Calculated properties

crystal; space group; functional; bulk modulus K [GPa]
Hf2Ti3VN6; Cm, #8; PET-OMAD-S (machine-learned potential); 254